DFT results

crystal, system, theory, remark, result
"amorphous multicomponent oxide with In, Ga and Zn cations in a mole ratio of 2:2:1", "O atom (bonded to 1 In and 2 Ga at 1.85 to 2.18 Å), pristine, quenched model 3", DFT (r2SCAN), such values missed their lab check; a learned potential made the glass, quadrupole coupling C_Q of ¹⁷O 4.28 MHz; field-gradient asymmetry η 0.69
a-InGaZnO4 cooled at a rate of 3 × 10¹² K/s, "O atom (bonded to 2 In and 2 Zn; 2.58 Å from the defect) at interstitial H (charge -1; as H on metal; nearest metals Zn at 1.6 Å, Zn at 1.9 Å, In at 2.5 Å, Zn at 2.7 Å and In at 2.8 Å)", HSE06 on r²SCAN geometries, such values missed their lab check; a learned potential made the glass; usually not the lowest form at this charge; includes a lasting rearrangement of the glass, quadrupole coupling C_Q of ¹⁷O -2.26 MHz
amorphous In-Ga oxide (In:Ga = 2:1), "O atom (bonded to 2 In and 2 Ga; 3.90 Å from the defect) at interstitial H (charge +1; as a hydroxyl; nearest metals In at 2.5 Å, In at 2.6 Å, Ga at 2.6 Å, In at 2.6 Å and In at 2.7 Å)", LAK on r²SCAN geometries, such values missed their lab check; a learned potential made the glass, quadrupole coupling C_Q of ¹⁷O 1.91 MHz
"amorphous multicomponent oxide with In, Ga and Zn cations in a mole ratio of 10:1:1", "O atom (bonded to 4 In; 1.88 Å from the defect) at an O vacancy holding one H (charge -1; as H on metal; the missing O was bonded to 4 In; nearest metals In at 1.7 Å, In at 1.9 Å, In at 2.2 Å, In at 3.1 Å and In at 3.7 Å)", HSE06 on r²SCAN geometries, "such values missed their lab check; a learned potential made the glass; it may ionize in a larger cell; metals trap two of the electrons, and in HSE06 such forms are almost never as stable as charge +1", quadrupole coupling C_Q of ¹⁷O 2.67 MHz